Calculated properties

W3MoO12 (space group P4)
functional: GGA-PBE
remark: doubtful
orientationally averaged effective hole mass (harmonic average): 1.587 m_e

WMoSeSTe2 (space group P3m1)
functional: DFT-LDA
orientationally averaged effective hole mass (harmonic average): 1.107 m_e

In2AlSb3 (space group I-4m2)
functional: r²SCAN
orientationally averaged effective hole mass (harmonic average): 0.091 m_e

Ag2CrO4 (space group Cmcm), in the unit cell of Na2CrO4
functional: r²SCAN
orientationally averaged effective hole mass (harmonic average): 1.210 m_e

Mg2HgS2Se (space group Cm)
functional: DFT-LDA
orientationally averaged effective hole mass (harmonic average): 0.422 m_e
Voigt–Reuss–Hill shear modulus: 16.84 GPa
Hill Young's modulus EH: 46.14 GPa
isotropic Poisson ratio (VRH): 0.370
vL (polycrystal): 4.224 km/s

MgCd5Se3Te3 (space group P3m1)
functional: r2SCAN+SOC
orientationally averaged effective hole mass (harmonic average): 0.248 m_e

CsPbCl2Br (space group P4/mmm), -3% uniaxial strain along [100], other dimensions held
functional: GGA-PBE
orientationally averaged effective hole mass (harmonic average): 0.176 m_e
strain energy: 6.211 meV atom⁻¹
uniaxial stress σ (positive in tension): -1.752 GPa

Li2CdZnP2 (space group R3m), -1.5% uniaxial strain along [1-100]
functional: GGA-PBE
orientationally averaged effective hole mass (harmonic average): 0.204 m_e
strain energy: 1.309 meV atom⁻¹
uniaxial stress σ (positive in tension): -1.565 GPa

SbF3 (space group Pnma)
functional: r2SCAN+D3(BJ)
remark: doubtful
orientationally averaged effective hole mass (harmonic average): 5.259 m_e

Bi2Te2Se, sheet
functional: DFT-LDA
orientationally averaged effective hole mass (harmonic average): 0.295 m_e

Pb2TiZrO6 (space group P4/mmm)
functional: AM05
orientationally averaged effective hole mass (harmonic average): 0.433 m_e

Zn4Sn2SiGeN8 (space group P1), biaxially strained by -3% in the (001) plane
functional: GGA-PBE
orientationally averaged effective hole mass (harmonic average): 0.460 m_e
strain energy: 21.43 meV atom⁻¹
average in-plane stress (tensile positive): -9.056 GPa

LiCoOSe (space group R3m), at p = 6 GPa
functional: PBE+U
remark: doubtful
orientationally averaged effective hole mass (harmonic average): 2.926 m_e

AsFeO3 (space group R3m)
functional: GGA-PBE
orientationally averaged effective hole mass (harmonic average): 1.470 m_e
highest spin moment of any atom: 3.760 μB

Pb4Mg4S7Se (space group Cm), biaxially strained by -0.5% in the (100) plane
functional: WC
orientationally averaged effective hole mass (harmonic average): 0.366 m_e

Ga3AlSb4 (space group Pmm2)
functional: GGA-PBEsol
remark: doubtful: the gap is so narrow that the bands may be inverted
orientationally averaged effective hole mass (harmonic average): 0.071 m_e

cubic Si3N4, ε_biax = +1.5% in the (001) plane, all other strains zero
functional: r2SCAN+D3(BJ)
remark: doubtful
orientationally averaged effective hole mass (harmonic average): 0.757 m_e

K2Sn2PSb (space group P3m1)
functional: rev-vdW-DF2
orientationally averaged effective hole mass (harmonic average): 0.266 m_e
Voigt–Reuss–Hill shear modulus: 15.40 GPa
Hill Young's modulus EH: 38.25 GPa
elastic modulus C11: 49.25 GPa
elastic modulus C12: 15.40 GPa

cubic BaTiO3, biaxially strained by -3% in the (001) plane
functional: r²SCAN
remark: doubtful
orientationally averaged effective hole mass (harmonic average): 1.125 m_e

Sn3SiC4 (space group P-43m)
functional: GGA-PBE
orientationally averaged effective hole mass (harmonic average): 0.513 m_e
Voigt–Reuss–Hill shear modulus: 99.59 GPa
Hill Young's modulus EH: 242.4 GPa
elastic modulus C11: 232.5 GPa
elastic modulus C12: 97.98 GPa

PbIn2ZrO6 (space group R32)
functional: DFT-LDA
orientationally averaged effective hole mass (harmonic average): 1.958 m_e

Li2CdSnS4 (space group Pmn21), biaxially strained by +2.4% in the (001) plane
functional: DFT-LDA
orientationally averaged effective hole mass (harmonic average): 0.550 m_e

Sc3AlN4 (space group Cmmm), ε_biax = +1.6% in the (001) plane, all other strains zero
functional: GGA-PBEsol
remark: doubtful: the gap is so narrow that the bands may be inverted
orientationally averaged effective hole mass (harmonic average): 0.298 m_e

Mo4SeTe7 (space group P3m1), -1% uniaxial strain parallel to [1-100]
functional: DFT-LDA
orientationally averaged effective hole mass (harmonic average): 1.303 m_e
strain energy: 1.008 meV atom⁻¹
uniaxial stress σ (positive in tension): -1.345 GPa

Sn3SiO8 (space group C2), in the unit cell of SiGe3O8
functional: r²SCAN
orientationally averaged effective hole mass (harmonic average): 2.748 m_e

GeSiC2 (space group P-4m2)
functional: GGA-PBE
orientationally averaged effective hole mass (harmonic average): 0.408 m_e

Ga2AlSbAs2 (space group Cm), biaxially strained by +1% in the (001) plane
functional: r²SCAN
orientationally averaged effective hole mass (harmonic average): 0.145 m_e
strain energy: 1.852 meV atom⁻¹
average in-plane stress (tensile positive): 1.237 GPa

SnS2, ultrathin sheet
functional: GGA-PBEsol
orientationally averaged effective hole mass (harmonic average): 0.461 m_e
average two-dimensional elastic modulus E2D: 70.20 N/m

Bi2STe2 (space group R3m)
functional: PBE+D3(BJ)
orientationally averaged effective hole mass (harmonic average): 0.157 m_e

SrH4O3 (space group Pmc21), biaxially strained by -0.8% in the (100) plane
functional: PBE+D3(BJ)
remark: doubtful
orientationally averaged effective hole mass (harmonic average): 3.008 m_e

Rb2AgInF6 (space group Fm-3m)
functional: optB88-vdW
remark: doubtful
orientationally averaged effective hole mass (harmonic average): 2.017 m_e

NaLiI6O16 (space group P-4), biaxially strained by -0.8% in the (100) plane
functional: r2SCAN+D3(BJ)-ATM
remark: doubtful: the cells may differ in a second way, such as a distortion that only some of them made, so their differences needn't come from the stated change
orientationally averaged effective hole mass (harmonic average): 3.387 m_e